First-principles data

Task: estimate the DFT (PBEsol) result for As substituting for Se (site 3 of 3) in a sheet of In2Ga2Se3Te (16.7% As) (remark: doubtful: the moment doesn't fit the electron count, so bands are partly filled on this k-mesh).
Answer: calculated largest gap near EF 1.089 eV and calculated E_LUMO − E_HOMO 0.000 eV

Task: estimate the rev-vdW-DF2 result for the (001) surface of TiSi2-type titanium digermanide (10.9 Å thick film).
Answer: average DOS within approximately ±0.2 eV of the Fermi level 0.765 states/eV per atom

Task: estimate the DFT (PBEsol) result for the Cu_Pt defect in Pd2Pt (P-3m1, #164) (substitution level 1/9).
Answer: energy of substitution -0.10 eV

Q: What does DFT (PBEsol) give for the Bi_Sn defect (3-fold site) in Ge2Si3C3Sn2 (R3m, #160) (substitution level 1/8)?
A: The average DOS within approximately ±0.4 eV of the Fermi level is 0.125 states/eV per atom.

Q: What does MACE-MPA-0 (machine-learned potential) give for AlGa2N2P (Cm, #8)?
A: The E_f is -0.51 eV/atom.

Q: What does DFT (PBEsol) give for the (11-20) surface of SnZnAsSb (R3m, #160) (4.3 Å thick film)?
A: The mean NN distance is 2.517 Å, the extent of the slab's atomic coordinates along the surface normal is 2.694 Å and the min. internuclear distance is 2.402 Å.

Task: estimate the DFT-LDA result for In3PAs2 (C2, #5).
Answer: Debye temperature ΘD from the average sound velocity 260.2 K

Q: What does DFT (PBE) give for AlInBAs3 (P3m1, #156)?
A: The E_f is 0.02 eV/atom.

Task: estimate the DFT (PBEsol) result for the (0001) surface of hcp rhodium metal (P63/mmc, #194) (4.4 Å thick film).
Answer: workfunction 5.29 eV
When Rh (fcc, Fm-3m) is measured, the work function is 4.68 eV (thermal work function).

Task: estimate the DFT (PBEsol) result for the (010) surface of hafnia (P21212, #18) (5.1 Å thick film).
Answer: E_vac − E_CBM 1.89 eV
In experiments on HfO2 (phase not stated), the electron affinity is 2.5 eV.

Q: What does DFT (PBEsol) give for InGaAl2O6 (R3)?
A: The speed of sound (shear waves, polycrystal) is 4.234 km s⁻¹ and the Debye temperature ΘD from the average sound velocity is 656.8 K.

Task: estimate the SevenNet-l3i5+D3(BJ) (machine-learned potential) result for GaIn5Sb3As3 (Cm, #8).
Answer: VRH shear modulus G 16.21 GPa, Young's modulus (Voigt–Reuss–Hill average) 43.67 GPa, max. Γ phonon freq. (computed cell) 217.2 cm⁻¹, ΔE_mix vs. Cm In5GaAs6 and Cm In5GaSb6 0.323 meV per atom, νH 0.347 and empirical-model Hv 2.448 GPa

Q: What does DFT (PBE) give for In4AlGaN6 (Cm)?
A: The average electron effective mass is 0.06 m0.

Task: estimate the PET-OMat-S (machine-learned potential) result for In4SbAsP2 (P-42m).
Answer: cell volume per atom 29.6 Å³ per atom

Q: What does DFT (PBEsol) give for the (001) surface of AgTa (P4/nmm, #129) (6.0 Å thick film)?
A: The workfunction is 4.79 eV.

Q: What does PBEsol+D3 give for a two-dimensional crystal of SnGeSSe3?
A: The calculated bandgap energy is 0.34 eV.

Q: What does DFT (PBE) give for the Se_P defect in ZnCdPF (P-6m2, #187) (substitution level 1/8)?
A: The average DOS within approximately ±0.4 eV of the Fermi level is 0.046 states/eV per atom.

Q: What does vdW-DF-cx give for a two-dimensional crystal of SnVS4 (P2/m, #10) (2-layer stack)?
A: The calculated bandgap energy is 0.00 eV.

Q: What does DFT (PBEsol) give for the neutral V_Rb defect in LaRbS2 (R-3m, #166) (28-atom supercell)?
A: The mean radial shift ⟨Δr⟩ of the defect's first neighbours (negative if inward) is 0.070 Å and the greatest distance moved by any host atom is 0.082 Å.

Q: What does DFT (PBE) give for the (110) surface of FeCoNi2B2 (Fmm2) (7.3 Å film)?
A: The workfunction is 4.58 eV.

Q: What does r2SCAN meta-GGA give for a neutral K vacancy in CsK3IBr3 (Pm-3m) (32-atom cell)?
A: The total magnetization of the cell is 0.990 μ_B and the maximum atom-resolved spin moment is 0.094 μ_B.

Q: What does DFT (PBE) give for the (10-10) surface of Cd6Te5Se (P31m, #157) (20.8 Å thick film)?
A: The surface energy per unit area is 0.17 J/m2.

Q: What does WC give for Ge substituting for P (next to 1 Al and 3 Ga) in Ga2AlP2Sb (P3m1) (1 in 8) (remark: doubtful: it includes the strain energy of another functional's geometry)?
A: The energy of substitution is 0.92 eV.

Task: estimate the HSE06@PBE result for a film with its surfaces parallel to the (11-20) planes of AlBN2 (~7 Å thick).
Answer: calculated bandgap energy 3.65 eV